Compound & Space group & Case & Method & Remark & F 1s core-level binding energy shift relative to substitutional F on the O site in charge state +1 [eV] \\
\hline
α-quartz silica & P3221 & F–vacancy complex (F_O–V_Si), charge +1, atom: F with 1 Si at 1.58 Å, part of the defect & PBEsol ΔSCF on r²SCAN geometries & such values missed their lab check, which had only other elements; an unsure alignment & -3.43 \\